Compound; Space group; Theory; Remark; Result
Zn4In3HgAl4; I4mm; PET-OMAD-S (machine-learned potential); -; "shear modulus (Hill average) 20.05 GPa; Young's modulus (Hill average) 54.03 GPa; highest zone-centre vibration of the computed cell 303.2 cm⁻¹; energy of mixing from ZnInAl and ZnHgAl in the P4/nmm structure 2.783 meV/atom; Poisson's ratio (Hill average) 0.347; longitudinal speed of sound in a polycrystal 3.569 km/s"
FePt2Hg; P4/mmm; PET-OMat-S (machine-learned potential); -; "shear modulus (Hill average) 38.92 GPa; Young's modulus (Hill average) 107.2 GPa; elastic constant C11 217.4 GPa; elastic constant C12 92.66 GPa; elastic constant C13 126.2 GPa; elastic constant C33 189.1 GPa"
ordered AlP0.25As0.5Sb0.25; I-4; GFN1-xTB (tight binding); -; "shear modulus (Hill average) 27.60 GPa; Young's modulus (Hill average) 73.18 GPa; elastic constant C11 94.58 GPa; elastic constant C12 58.74 GPa; elastic constant C13 58.13 GPa; elastic constant C33 91.57 GPa"
In7As2Sb5; R3m; PET-OMAD-S+D3(BJ) (machine-learned potential); -; "shear modulus (Hill average) 20.92 GPa; Young's modulus (Hill average) 54.84 GPa; elastic constant C11 80.99 GPa; elastic constant C12 33.22 GPa; elastic constant C13 29.96 GPa; elastic constant C33 86.47 GPa"
ordered W2Al0.25Ga0.75; Immm; PBEsol; -; "shear modulus (Hill average) 89.46 GPa; Young's modulus (Hill average) 238.1 GPa; highest zone-centre vibration of the computed cell 337.1 cm⁻¹; energy of mixing from W2Al and W2Ga in the I4/mmm structure -0.117 meV/atom; Poisson's ratio (Hill average) 0.331; longitudinal speed of sound in a polycrystal 4.784 km/s"
CoFePt2; I-4m2; PET-OMat-S (machine-learned potential); not the ground state; "shear modulus (Hill average) 74.07 GPa; Young's modulus (Hill average) 187.1 GPa; elastic constant C11 170.4 GPa; elastic constant C12 112.4 GPa; elastic constant C13 98.60 GPa; elastic constant C33 232.6 GPa"
ZnSiO3; Amm2; PBEsol; -; "shear modulus (Hill average) 43.80 GPa; Young's modulus (Hill average) 115.9 GPa; Poisson's ratio (Hill average) 0.323; longitudinal speed of sound in a polycrystal 6.811 km/s; transverse speed of sound in a polycrystal 3.482 km/s"
ordered In0.8Al0.2P0.2Sb0.8; I-4m2; PET-OMAD-S (machine-learned potential); -; "shear modulus (Hill average) 22.18 GPa; Young's modulus (Hill average) 57.27 GPa; elastic constant C11 80.28 GPa; elastic constant C12 20.23 GPa; elastic constant C13 36.27 GPa; elastic constant C33 65.20 GPa"
Sr2AlTaO6; P4/mmm; PBEsol; -; "shear modulus (Hill average) 118.5 GPa; Young's modulus (Hill average) 291.8 GPa; Poisson's ratio (Hill average) 0.232; longitudinal speed of sound in a polycrystal 7.156 km/s; transverse speed of sound in a polycrystal 4.228 km/s"
TiCuAg; P6_3/mmc; PET-OMAD-S (machine-learned potential); -; "shear modulus (Hill average) 44.98 GPa; Young's modulus (Hill average) 120.9 GPa; highest zone-centre vibration of the computed cell 271.2 cm⁻¹; energy of mixing from TiCu2 and TiAg2 in the P6/mmm structure 25.82 meV/atom; Poisson's ratio (Hill average) 0.344; longitudinal speed of sound in a polycrystal 4.769 km/s"
Lu2Mg; P63/mmc; SevenNet-0 (machine-learned potential); -; "shear modulus (Hill average) 9.10 GPa; Young's modulus (Hill average) 25.65 GPa; elastic constant C11 60.75 GPa; elastic constant C12 46.96 GPa; elastic constant C13 33.95 GPa; elastic constant C33 70.18 GPa"
ordered Cd0.75Hg0.25Se0.5S0.25Te0.25; Cm; PBEsol; -; "shear modulus (Hill average) 14.34 GPa; Young's modulus (Hill average) 39.21 GPa; highest zone-centre vibration of the computed cell 252.4 cm⁻¹; energy of mixing from Cd3HgSe3Te and Cd3HgS3Te in the Cm structure 0.665 meV/atom; Poisson's ratio (Hill average) 0.367; longitudinal speed of sound in a polycrystal 3.328 km/s"
MnFeCoSi; F-43m; MACE-MPA-0 (machine-learned potential); -; "shear modulus (Hill average) 112.6 GPa; Young's modulus (Hill average) 280.6 GPa; elastic constant C11 274.3 GPa; elastic constant C12 138.4 GPa; elastic constant C44 158.1 GPa; Poisson's ratio (Hill average) 0.245"
Sc2SeTe; P63/mmc; MACE-MPA-0 (machine-learned potential); -; "shear modulus (Hill average) 33.25 GPa; Young's modulus (Hill average) 85.60 GPa; elastic constant C11 96.21 GPa; elastic constant C12 35.32 GPa; elastic constant C13 62.50 GPa; elastic constant C33 103.6 GPa"
Ca2BiNbO6; C2/m; MACE-MPA-0 (machine-learned potential); -; "shear modulus (Hill average) 46.99 GPa; Young's modulus (Hill average) 125.6 GPa; Poisson's ratio (Hill average) 0.336; longitudinal speed of sound in a polycrystal 5.884 km/s; transverse speed of sound in a polycrystal 2.924 km/s; elastic Debye temperature 401.1 K"
ZrMo2AlN4; P3m1; PET-OMAD-S (machine-learned potential); -; "shear modulus (Hill average) 55.15 GPa; Young's modulus (Hill average) 151.9 GPa; elastic constant C11 241.8 GPa; elastic constant C12 148.5 GPa; elastic constant C13 175.9 GPa; elastic constant C33 480.6 GPa"
Fe2NiPb; F-43m; PET-OMat-S (machine-learned potential); -; "shear modulus (Hill average) 34.53 GPa; Young's modulus (Hill average) 94.57 GPa; elastic constant C11 139.1 GPa; elastic constant C12 111.3 GPa; elastic constant C44 62.50 GPa; Poisson's ratio (Hill average) 0.369"
Mg6IrPd2; P-3m1; PET-OMAD-S (machine-learned potential); -; "shear modulus (Hill average) 26.53 GPa; Young's modulus (Hill average) 70.73 GPa; elastic constant C11 138.8 GPa; elastic constant C12 61.37 GPa; elastic constant C13 29.93 GPa; elastic constant C33 122.4 GPa"
MgGeO3 ilmenite; -; PET-OMAD-S (machine-learned potential); -; "shear modulus (Hill average) 94.97 GPa; Young's modulus (Hill average) 241.0 GPa; elastic constant C11 347.6 GPa; elastic constant C12 134.3 GPa; elastic constant C13 87.22 GPa; elastic constant C33 272.6 GPa"
Ca2PdIn; P4/mmm; PET-OMat-S (machine-learned potential); doubtful: it relaxed to a cell whose proportions differ from the given one's by over 8%; "shear modulus (Hill average) 20.51 GPa; Young's modulus (Hill average) 52.97 GPa; elastic constant C11 71.70 GPa; elastic constant C12 28.42 GPa; elastic constant C13 32.46 GPa; elastic constant C33 53.13 GPa"
Rb2AuI; R-3m; PBEsol; -; "shear modulus (Hill average) 5.09 GPa; Young's modulus (Hill average) 13.22 GPa; elastic constant C11 17.54 GPa; elastic constant C12 6.08 GPa; elastic constant C13 9.22 GPa"
ordered Cd0.2Hg0.8Se0.2S0.4Te0.4; Cm; Stillinger-Weber (force field); -; "shear modulus (Hill average) 18.79 GPa; Young's modulus (Hill average) 50.37 GPa; highest zone-centre vibration of the computed cell 335.5 cm⁻¹; energy of mixing from CdHg4Se3Te2 and CdHg4S3Te2 in the Cm structure 0.651 meV/atom; Poisson's ratio (Hill average) 0.341; longitudinal speed of sound in a polycrystal 3.208 km/s"
Cs5CuSb2; R-3m; PET-OMat-S (machine-learned potential); -; "shear modulus (Hill average) 3.66 GPa; Young's modulus (Hill average) 9.99 GPa; elastic constant C11 21.41 GPa; elastic constant C12 11.09 GPa; elastic constant C13 3.85 GPa; elastic constant C33 29.83 GPa"
Ti2N2O; I4/mmm; PBEsol; -; "shear modulus (Hill average) 43.75 GPa; Young's modulus (Hill average) 121.4 GPa; elastic constant C11 220.5 GPa; elastic constant C12 187.1 GPa; elastic constant C13 137.6 GPa"